Relaxed structures from a DFT study of these cases:
- the reaction Al* + Hacnac(g) → Al(acnac)* + H* (on O) (acnac = 4-iminopent-2-en-2-olate) at a top Al atom (originally bonded to 3 O) on bare amorphous Al2O3
- a top Al atom (originally bonded to 3 O) carrying 1 acnac (the surface has 1 H on its O atoms; acnac = 4-iminopent-2-en-2-olate) on bare amorphous Al2O3

They can include metastable forms and reference structures, such as a clean host or a free molecule. Learned potentials proposed many of the starting structures, and made any amorphous part.

A slab (Al36C5H15NO58), relaxed in r2SCAN+rVV10 with the first 52 atoms held:
115
Lattice="10.3634 0 0 -0.0736 10.699 0 0 0 30" pbc="T T F"
H 0.559 4.656 6
H 9.607 0.713 6.199
H 5.632 10.403 6.731
O 0.467 5.129 6.829
O 9.748 10.666 6.761
H 9.216 6.821 7.071
O 5.081 10.394 7.52
H 5.85 3.325 7.611
H 1.074 0.032 7.696
O 8.667 6.339 7.703
O 9.895 2.857 7.856
O 7.309 9.059 7.923
O 7.394 1.112 8.008
O 5.21 2.731 8.013
O 2.407 3.369 8.13
Al 9.449 4.684 8.081
Al 1.776 5.05 8.104
O 2.843 6.349 8.106
Al 8.641 10.293 8.097
O 1.708 0.529 8.281
Al 1.059 2.227 8.485
Al 5.694 1.061 8.626
O 7.882 4.029 8.639
O 9.609 8.793 8.656
Al 8.473 2.212 8.85
Al 5.698 9.097 8.78
Al 8.071 7.672 8.858
O 3.776 9.044 9.201
Al 3.864 3.176 9.336
O 0.419 4.942 9.326
O 9.387 0.712 9.424
Al 3.141 7.388 9.432
O 4.031 1.361 9.509
O 6.329 7.542 9.528
Al 2.936 10.63 9.5
O 5.972 10.427 9.972
Al 6.879 4.149 10.114
O 0.801 2.328 10.245
O 5.134 4.168 10.174
Al 10.305 8.272 10.16
O 1.593 7.613 10.329
O 9.011 7.104 10.36
O 7.605 2.534 10.503
O 2.728 4.054 10.619
Al 0.226 0.58 10.739
O 4.096 6.629 10.674
Al 0.954 4.024 10.781
O 1.936 10.629 10.955
O 7.274 5.504 11.122
Al 5.875 6.843 11.183
O 9.971 9.604 11.252
Al 4.009 4.947 11.604
Al 8.953 6.031 11.748
Al 5.84 10.143 11.691
Al 8.096 1.867 12.009
O 10.137 4.633 11.987
Al 1.855 7.19 12.058
O 6.253 8.417 12.15
O 9.766 1.358 12.161
O 7.215 0.398 12.481
O 0.123 7.327 12.48
O 2.47 5.626 12.611
O 5.214 5.974 12.64
O 4.347 10.502 12.618
Al 2.438 10.382 12.688
O 4.567 3.482 12.829
Al 10.078 8.985 12.906
O 2.556 8.507 12.995
O 2.191 1.451 13.305
O 7.573 2.867 13.375
O 8.535 5.898 13.487
O 0.76 10.224 13.563
Al 0.365 1.29 13.692
Al 3.39 2.597 13.833
Al 6.885 8.357 13.805
O 8.532 9.009 13.763
Al 9.887 4.646 13.865
Al 5.917 3.056 14.111
Al 7.859 10.637 14.08
O 10.304 2.961 14.211
Al 5.069 6.045 14.339
Al 2.376 5.328 14.354
Al 4.751 10.663 14.402
O 4.777 1.706 14.58
O 6.347 9.89 14.634
O 9.143 0.921 14.787
O 0.703 5.626 14.762
O 6.472 7.049 14.845
Al 2.694 8.33 14.81
Al 8.622 2.657 14.94
O 2.857 3.817 14.915
O 5.997 4.652 14.946
Al 7.564 5.577 14.914
O 3.503 6.636 14.929
O 3.591 9.725 15.2
O 8.723 4.379 15.439
O 7.025 2.239 15.676
O 1.221 8.13 15.677
Al 0.284 6.778 15.994
O 8.867 6.983 16.33
H 6.694 2.446 16.548
H 7.101 8.823 16.971
H 6.314 7.307 17.282
C 8.432 7.263 17.55
C 7.117 7.957 17.635
N 0.673 5.962 17.657
H 1.485 5.371 17.791
C -0.041 6.163 18.731
C 9.113 6.91 18.69
H 6.9 8.267 18.655
H 8.647 7.151 19.636
H 1.312 5.032 19.96
C 0.392 5.606 20.051
H 9.974 4.967 20.466
H 0.552 6.421 20.76

A slab (Al36C5H15NO58), relaxed in r2SCAN+rVV10 with the first 52 atoms held:
115
Lattice="10.3634 0 0 -0.0736 10.699 0 0 0 30" pbc="T T F"
H 0.559 4.656 6
H 9.607 0.713 6.199
H 5.632 10.403 6.731
O 0.467 5.129 6.829
O 9.748 10.666 6.761
H 9.216 6.821 7.071
O 5.081 10.394 7.52
H 5.85 3.325 7.611
H 1.074 0.032 7.696
O 8.667 6.339 7.703
O 9.895 2.857 7.856
O 7.309 9.059 7.923
O 7.394 1.112 8.008
O 5.21 2.731 8.013
O 2.407 3.369 8.13
Al 9.449 4.684 8.081
Al 1.776 5.05 8.104
O 2.843 6.349 8.106
Al 8.641 10.293 8.097
O 1.708 0.529 8.281
Al 1.059 2.227 8.485
Al 5.694 1.061 8.626
O 7.882 4.029 8.639
O 9.609 8.793 8.656
Al 8.473 2.212 8.85
Al 5.698 9.097 8.78
Al 8.071 7.672 8.858
O 3.776 9.044 9.201
Al 3.864 3.176 9.336
O 0.419 4.942 9.326
O 9.387 0.712 9.424
Al 3.141 7.388 9.432
O 4.031 1.361 9.509
O 6.329 7.542 9.528
Al 2.936 10.63 9.5
O 5.972 10.427 9.972
Al 6.879 4.149 10.114
O 0.801 2.328 10.245
O 5.134 4.168 10.174
Al 10.305 8.272 10.16
O 1.593 7.613 10.329
O 9.011 7.104 10.36
O 7.605 2.534 10.503
O 2.728 4.054 10.619
Al 0.226 0.58 10.739
O 4.096 6.629 10.674
Al 0.954 4.024 10.781
O 1.936 10.629 10.955
O 7.274 5.504 11.122
Al 5.875 6.843 11.183
O 9.971 9.604 11.252
Al 4.009 4.947 11.604
Al 5.887 10.13 11.692
Al 8.89 5.999 11.759
Al 8.12 1.84 11.994
O 10.073 4.62 11.973
Al 1.959 7.224 12.048
O 6.307 8.403 12.144
O 9.793 1.353 12.151
O 7.286 0.351 12.468
O 2.474 5.637 12.605
O 5.217 5.976 12.625
O 4.414 10.551 12.598
O 0.227 7.425 12.664
Al 2.529 10.432 12.658
O 4.615 3.472 12.778
O 2.701 8.565 12.869
Al 10.137 9.127 12.903
O 2.254 1.509 13.233
O 7.617 2.831 13.354
O 0.864 10.293 13.521
O 8.7 6.095 13.598
Al 0.446 1.307 13.656
Al 3.441 2.631 13.813
Al 6.91 8.322 13.818
O 8.596 8.988 13.796
Al 9.846 4.528 13.871
Al 5.957 3.071 14.071
Al 7.859 10.633 14.107
O -0.013 2.898 14.217
Al 5.103 6.025 14.335
Al 2.364 5.353 14.389
Al 4.765 10.674 14.398
O 4.81 1.718 14.567
Al 10.167 7.042 14.566
O 6.354 9.87 14.615
O 0.672 5.528 14.674
Al 2.695 8.331 14.684
O 9.209 0.856 14.77
Al 8.656 2.577 14.936
O 2.933 3.853 14.889
O 6.015 4.626 14.915
O 3.514 6.671 14.885
O 6.452 7.058 14.865
O 1.046 8.091 15.124
O 3.529 9.763 15.127
O 8.714 4.295 15.333
Al 7.547 5.62 15.385
O 7.067 2.113 15.623
O 8.908 7.022 15.982
H 9.596 9.633 16.249
H 6.704 2.065 16.504
C 8.791 7.809 17.049
C 9.659 9.013 17.145
N 6.948 5.539 17.227
H 0.344 8.717 17.199
H 6.289 4.796 17.428
H 9.383 9.602 18.017
C 7.914 7.541 18.066
C 7.059 6.414 18.18
H 7.902 8.245 18.886
C 6.263 6.281 19.442
H 5.722 5.337 19.479
H 5.541 7.099 19.502
H 6.912 6.36 20.316

A slab (Al36C5H15NO58), relaxed in r2SCAN+rVV10 with the first 52 atoms held:
115
Lattice="10.3634 0 0 -0.0736 10.699 0 0 0 30" pbc="T T F"
H 0.559 4.656 6
H 9.607 0.713 6.199
H 5.632 10.403 6.731
O 0.467 5.129 6.829
O 9.748 10.666 6.761
H 9.216 6.821 7.071
O 5.081 10.394 7.52
H 5.85 3.325 7.611
H 1.074 0.032 7.696
O 8.667 6.339 7.703
O 9.895 2.857 7.856
O 7.309 9.059 7.923
O 7.394 1.112 8.008
O 5.21 2.731 8.013
O 2.407 3.369 8.13
Al 9.449 4.684 8.081
Al 1.776 5.05 8.104
O 2.843 6.349 8.106
Al 8.641 10.293 8.097
O 1.708 0.529 8.281
Al 1.059 2.227 8.485
Al 5.694 1.061 8.626
O 7.882 4.029 8.639
O 9.609 8.793 8.656
Al 8.473 2.212 8.85
Al 5.698 9.097 8.78
Al 8.071 7.672 8.858
O 3.776 9.044 9.201
Al 3.864 3.176 9.336
O 0.419 4.942 9.326
O 9.387 0.712 9.424
Al 3.141 7.388 9.432
O 4.031 1.361 9.509
O 6.329 7.542 9.528
Al 2.936 10.63 9.5
O 5.972 10.427 9.972
Al 6.879 4.149 10.114
O 0.801 2.328 10.245
O 5.134 4.168 10.174
Al 10.305 8.272 10.16
O 1.593 7.613 10.329
O 9.011 7.104 10.36
O 7.605 2.534 10.503
O 2.728 4.054 10.619
Al 0.226 0.58 10.739
O 4.096 6.629 10.674
Al 0.954 4.024 10.781
O 1.936 10.629 10.955
O 7.274 5.504 11.122
Al 5.875 6.843 11.183
O 9.971 9.604 11.252
Al 4.009 4.947 11.604
Al 8.96 6.023 11.74
Al 5.837 10.149 11.688
Al 8.099 1.872 12.01
O 10.151 4.638 11.994
Al 1.854 7.193 12.065
O 6.254 8.42 12.143
O 9.767 1.361 12.162
O 7.216 0.4 12.484
O 0.119 7.33 12.479
O 2.474 5.633 12.622
O 5.221 5.976 12.641
O 4.346 10.5 12.612
Al 2.431 10.377 12.694
O 4.569 3.468 12.801
Al 10.074 8.985 12.905
O 2.549 8.509 13.01
O 2.183 1.448 13.298
O 7.572 2.878 13.369
O 8.536 5.894 13.471
O 0.748 10.224 13.571
Al 0.362 1.297 13.697
Al 3.383 2.599 13.811
Al 6.87 8.353 13.795
O 8.529 9.001 13.79
Al 9.911 4.674 13.886
Al 5.904 3.041 14.088
Al 7.852 10.643 14.084
O 10.299 2.974 14.22
Al 5.06 6.045 14.34
Al 2.371 5.344 14.376
Al 4.752 10.668 14.395
O 4.77 1.706 14.565
O 6.345 9.883 14.633
O 9.138 0.928 14.784
Al 7.525 5.515 14.842
O 0.705 5.667 14.79
O 6.494 7.032 14.844
Al 2.718 8.33 14.832
Al 8.622 2.669 14.94
O 2.858 3.821 14.883
O 5.968 4.632 14.921
O 3.518 6.643 14.929
O 3.596 9.74 15.194
O 8.716 4.4 15.444
O 7.021 2.24 15.659
O 1.305 8.116 15.769
H 8.548 8.109 15.955
Al 0.337 6.789 16.097
H 6.675 2.414 16.533
N 8.925 7.313 16.457
H 6.803 8.581 17.201
O 0.53 5.828 17.595
C 8.259 7.031 17.575
H 6.13 7.038 17.711
C 6.965 7.729 17.86
C 9.993 5.515 18.46
C 8.721 6.075 18.492
H 6.933 8.054 18.9
H 0.329 3.588 18.952
H 8.07 5.813 19.315
C 0.052 4.506 19.474
H 0.948 4.858 19.989
H 9.633 4.294 20.199
